{"compound": "WRb2Br6", "space_group": "Fm-3m, No. 225", "method": "optB88-vdW", "average DOS within approximately ±0.2 eV of the Fermi level [states/eV per atom]": 1.218}
{"compound": "(11-20)-oriented Sn3P4 surface", "space_group": "R-3m, No. 166", "system": "6.1 Å thick film", "method": "r2SCAN+D3(BJ)-ATM", "average DOS within approximately ±0.2 eV of the Fermi level [states/eV per atom]": 0.338}
{"compound": "(101)-oriented Ni2Ba3O6 surface", "space_group": "I4/mmm, No. 139", "system": "3.8 Å thick film", "method": "PBEsol+SOC", "average DOS within approximately ±0.2 eV of the Fermi level [states/eV per atom]": 0.504, "largest local magnetic moment (spin contribution) [μB]": 0.769, "largest magnitude of the atomic orbital moment μ_L [μB]": 0.111}
{"compound": "(110)-oriented NpTe surface", "space_group": "Fm-3m, No. 225", "system": "12.9 Å thick film", "method": "LDA", "remark": "doubtful", "average DOS within approximately ±0.2 eV of the Fermi level [states/eV per atom]": 4.823, "spin polarisation in the vicinity of the Fermi level [%]": 89.81}
{"compound": "Fe5Co3PtNi", "space_group": "P4mm", "method": "r²SCAN", "average DOS within approximately ±0.2 eV of the Fermi level [states/eV per atom]": 0.568, "spin polarisation in the vicinity of the Fermi level [%]": -55.88, "largest local magnetic moment (spin contribution) [μB]": 3.261}
{"compound": "(100)-oriented RuMoGe4 surface", "space_group": "P2_1/m, No. 11", "system": "12.6 Å thick film", "method": "OFR2", "average DOS within approximately ±0.2 eV of the Fermi level [states/eV per atom]": 0.474}
{"compound": "TlHf2C", "space_group": "P6_3/mmc, No. 194", "method": "MS-PBEl", "average DOS within approximately ±0.2 eV of the Fermi level [states/eV per atom]": 0.253}
{"compound": "(110)-oriented Pd3Ti2 surface", "space_group": "Cmcm, No. 63", "system": "17.8 Å thick film", "method": "PBEsol", "average DOS within approximately ±0.2 eV of the Fermi level [states/eV per atom]": 0.874}